Calculated properties

Within HSE06 on r2SCAN geometries, an O atom (bonded to 3 In; to 2 In and 1 Zn without the defect; 3.43 Å from the defect) at an O vacancy (charge +2; the missing O was bonded to 4 In; nearest metals In at 1.8 Å, In at 2.4 Å, In at 2.9 Å, In at 3.0 Å and Zn at 3.2 Å) in amorphous In-Zn oxide (In:Zn = 5:1) (remark: such values missed their lab check; a learned potential made the glass) is found to have a ¹⁷O NMR quadrupolar coupling parameter C_Q of 3.93 MHz.
Within HSE06, a Sr substitutional on Al in ordered Ga0.125Al0.875N (space group Cm, No. 8) (an ordered alloy, on the 2a site with 4 N neighbours at a mean 1.90 Å) (remark: a lower state may be missing; a further charge may be stable; not checked against measurements) is found to have a lower limit of the stable charge states of -1 e.
A Mn substitutional on Ga next to a Ga vacancy in wurtzite GaN (space group P63mc, No. 186) (charge -2, spin 3/2, about Cs symmetry, nucleus: Ga with 4 N at 1.94 to 1.95 Å, 3.2 Å from the atom with the most spin, mean of 2 alike, the lower in isotropic coupling's size of 2 such) was studied in PBEsol on HSE06 geometries (remark: may be spin-contaminated), where its e²qQ/h for ⁶⁹Ga equals -1.40 MHz and its atomic spin population (Voronoi partitioning) equals 0.009 electrons.
Within HSE06, a C atom (bonded to 4 Si at 1.87 to 1.90 Å; 2.4 Å from the defect's centre; 3.3 Å into the 4H-SiC from the interface at the C face (000-1) of 4H-SiC) at interstitial H (charge 0; spin moment 1 μB; 2.1 Å into the 4H-SiC from the interface at the C face (000-1) of 4H-SiC) in a stack of nitrogen-containing SiO2 on the ±(0001) surfaces of 4H-SiC (remark: one small model of the interface) is found to have a net charge on C from ground-state IAO population analysis of -1.07 e.